First-principles data

low-density a-InGaZnO4 (ρ = 5.53 g/cm³), O atom (bonded to 1 Ga and 2 Zn; 3.23 Å from the defect) at an O vacancy (charge +2; the missing O was bonded to 1 In, 1 Ga and 1 Zn; nearest metals Ga at 1.8 Å, Zn at 1.8 Å, In at 2.2 Å, Zn at 2.8 Å and Zn at 3.3 Å) by HSE06 on r2SCAN geometries (remark: such values missed their lab check; a learned potential made the glass) => electric quadrupole coupling constant C_Q of the O-17 nucleus 4.74 MHz